Computed values

At the r²SCAN level, a Σ5(310) grain boundary in copper with oxygen atoms occupying interstices 1, 2 and 3 shows a segregation energy normalised per defect of -1.21 eV, a GB energy of -1.92 J/m^2 and a GB excess volume of 1.48 Å.

At the LDA (SIESTA, unrelaxed, basis: double-ζ polarised, grid ry: 400, mesh ang: 28, reach ang: 12, transmission mesh ang: 130) level, a Σ5 (310) coincidence site lattice (CSL) boundary in Mo shows a RA of 0.614 fΩ m².

According to HSE06 (VASP, unrelaxed, k points: 2, spin orbit: False), the Si0.5Ge0.5/amorphous Ti0.50(Si,Ge)0.50 interface (sample 13) with Sn in place of Si at site 1 of layer 3 (neighboring atoms: 1 Ge and 3 Si) has an E_seg (bulk → site) of 0.14 eV and a change in electron Schottky barrier height of -0.001 eV.

According to r²SCAN, a Σ5(310) grain boundary in molybdenum with sulfur replacing the host atom at the small-volume site has a GB excess volume of 0.800 Å and a RA of 1.336 fΩ m².

At the kinetic Monte Carlo on r2SCAN (VASP, runs: 128) level, oxygen adsorbed on a single atomic layer of molybdenum on tungsten (110) after a dose of 114 langmuir of O2 at 400 kelvin shows an oxygen surface coverage of 0.77 ML.

At the HSE06 (CP2K, on relaxed structures, arrangements: 3, force limit: 0.02) level, the Si diffusion step via Si(1+)–O–Si(3+) (across 28, with Si–O–Si angle 150°) in Si(110)–SiO2 interface model G strained by -3.0% shows a migration barrier Em of 1.39 eV.

At the r2SCAN (our DFT code, free layers: 4, k points: 12, layers: 7) level, oxygen on Ti(0001) at -3% strain shows an O adsorption energy at 1/4 ML coverage of -6.33 eV and a change in work function at a coverage of 1/4 monolayer of -0.31 eV.

At the HSE06+SOC level, B_i in the a-Ti0.50Si0.50 layer of a contact to Si (site 1, coordination 2 Ti + 4 Si, wide sample #8) shows an E_seg (bulk → site) of -0.66 eV and a change in electron Schottky barrier height of 0.012 eV.

According to r2SCAN (VASP, on a learned potential's structure, mesh ang: 14), a Σ5 (310) coincidence site lattice (CSL) boundary in Cu has a GB energy of 0.969 J/m^2.

According to a tunnelling model on r2SCAN (VASP, relaxed), the P_Ge substitutional defect with 7 Ti, 1 Ge and 1 Si neighbours in the a-Ti0.50(Si,Ge)0.50 contact layer on Si0.5Ge0.5 (site 6 of sample 4) has a log base 10 of the area-specific contact resistance in Ω cm² of -8.93.

At the LDA (VASP, on a learned potential's structure, mesh ang: 32) level, a (10-12) grain boundary in Ru with O in hole 1 shows a segregation energy normalised per defect of -2.14 eV and a GB energy of -0.94 J/m^2.

According to r2SCAN (VASP, relaxed), As substituting for Si in atomic layer 1 of the interface between amorphous Ti0.50Si0.50 and Si (site 3, coordinated by 4 Ti and 2 Si, sample 7) has an E_seg (bulk → site) of -1.19 eV, a change in electron Schottky barrier height of -0.04 eV and a dopant-induced volume change ΔV of 3.12 Å^3.

At the the mean of r2SCAN and BEEF-vdW level, oxygen on a monolayer of Ni on Cu on Ni(111) at +2% strain shows an O adsorption energy at 1/4 ML coverage of -2.70 eV, a differential O adsorption energy from 1/4 to 1/2 ML of -1.66 eV, a ΔE_ads(O, 1/2 → 1 ML) of -0.09 eV, a change in work function at a coverage of 1/4 monolayer of 0.77 eV, a perpendicular O–substrate stretch at θ = 1/4 ML of 497 cm⁻¹ and an energy to exchange the top two layers with adsorbed oxygen of 0.39 eV/atom.

According to CCSD(T) at the basis limit, the insertion GeH2 + H3C–SnH3 → H3C–GeH2–SnH3 has an activation barrier for insertion of 32.89 kJ/mol and a net energy change from reactants to products of -193.23 kJ/mol.

At the a tunnelling model on HSE06+SOC level, Ga for Si in the film (site 13, with 6 Ti and 1 Si as neighbours) at a contact of amorphous Ti0.50Si0.50 on Si, sample 8 shows a log base 10 of the area-specific contact resistance in Ω cm² of -8.60.

At the HSE06+SOC level, Sn substituting for Si in plane 5 (site 1, 4 Si neighbors) at the a-Mo0.33Si0.67/Si interface, sample 3 shows an E_seg (bulk → site) of 0.12 eV and a change in electron Schottky barrier height of -0.051 eV.

According to OrbMol (a learned potential, on PBE0 structures), (H3C)3Si-OCOF (CO2 elimination) has an activation barrier of 1.133 eV and a reaction energy of -0.802 eV.

At the r2SCAN (CP2K, relaxed, arrangements: 3, cutoff ry: 1600, force limit: 0.015) level, Ge hopping along O-Si⁴⁺-O in amorphous SiO2 with an oxygen vacancy (around 9: Si-O-Si 118° and 126°) shows an E_form vs. the atom in crystalline Si of 6.34 eV.

According to HSE06 (VASP, on a learned potential's structure, mesh: 2, spin orbit: False), As hopping along Se(for Si⁰)-Si¹⁺-O at a Si(110)/SiO2 interface, model A (entry 27: Si-Si 2.33 Å, Si-O-Si 143°) at -1.2% strain has a migration barrier Em of 0.59 eV.

According to r²SCAN, interstitial Sb in the amorphous film of an a-Zr0.50Si0.50/Si contact (site 2, 4 Zr and 5 Si neighbors, sample 2) has a dopant-induced volume change ΔV of 19.5 Å^3, a residual energy after dopant removal of -0.00082 eV and an unrecovered volume change after removing the dopant (magnitude) of 0.41 Å^3.

At the BEEF-vdW (VASP) level, O-covered Ag(111) under a strain of +2% shows an O adsorption energy at 1/4 ML coverage of -0.28 eV and a perpendicular O–substrate stretch at θ = 1/4 ML of 325 cm⁻¹.

According to HSE06+SOC, the Si0.5Ge0.5/amorphous Ti0.62(Si,Ge)0.38 interface (sample 1) with C in place of Si at site 2 of layer 3 (neighboring atoms: 2 Ge and 2 Si) has an E_seg (bulk → site) of -0.35 eV and a change in electron Schottky barrier height of 0.05 eV.

At the BEEF-vdW (VASP, hop ceiling: 10) level, oxygen on a monolayer of Rh on Pt(111), after 300 L of O2 at 600 K shows a differential adsorption energy of atomic oxygen at the coverage reached of -1.19 eV and an integral adsorption energy per O atom of -1.82 eV.

At the HSE06+SOC level, the Si0.5Ge0.5/amorphous Ti0.33(Si,Ge)0.67 interface (sample 3) with Al in place of Si at site 1 of layer 2 (neighboring atoms: 2 Ge and 2 Si) shows an E_seg (bulk → site) of -0.23 eV and a change in electron Schottky barrier height of 0.411 eV.

At the r²SCAN level, a Ru (10-15) grain boundary with interstitial S at site 3 and substitutional C at the loose site shows a segregation energy normalised per defect of -1.37 eV and a GB excess volume of 0.703 Å.

At the r²SCAN level, As substituting for Si in plane 4 (site 1, 4 Si neighbors) at the a-Co0.50Si0.50/Si interface, sample 1 shows a dopant-induced volume change ΔV of 1.41 Å^3, a residual energy after dopant removal of 0.00060 eV and an unrecovered volume change after removing the dopant (magnitude) of 0.19 Å^3.

According to HSE06+SOC, the gallium dopant replacing germanium at site 3 of atomic plane 5 (coordinated by 1 Ge and 3 Si) at the interface between Si0.5Ge0.5 and amorphous Ti0.50(Si,Ge)0.50, sample 4 has an E_seg (bulk → site) of -0.48 eV and a change in electron Schottky barrier height of 0.770 eV.

According to CCSD(T) (Psi4, basis: cc-pV(T+d)Z), the insertion of Al(SiH3) into H3Si-GeH3 has a net energy change from reactants to products of -129.14 kJ/mol.

According to CCSD(T) at the basis limit, the insertion SiH(CH3) + H3C–SnH3 → H3C–SiH(CH3)–SnH3 has an activation barrier for insertion of 21.80 kJ/mol and a net energy change from reactants to products of -263.09 kJ/mol.

At the the mean of r2SCAN and BEEF-vdW level, oxygen on a monolayer of Au on Ag(111) shows an O adsorption energy at 1/4 ML coverage of 0.13 eV, a change in work function at a coverage of 1/4 monolayer of 0.76 eV and an energy to exchange the top two layers with adsorbed oxygen of -0.14 eV/atom.

According to r2SCAN (VASP, on a learned potential's structure, coarse mesh), a Σ17(530) copper grain boundary with sulfur replacing the host atom at the compact site has a segregation energy normalised per defect of -1.24 eV and a GB energy of 0.42 J/m^2.

At the r²SCAN level, the Si0.5Ge0.5/amorphous Ti0.33(Si,Ge)0.67 interface (sample 4) with Se in place of Si at site 2 of layer 3 (neighboring atoms: 1 Ge and 3 Si) shows a dopant-induced volume change ΔV of 12.4 Å^3, a residual energy after dopant removal of 0.0012 eV and an unrecovered volume change after removing the dopant (magnitude) of 0.12 Å^3.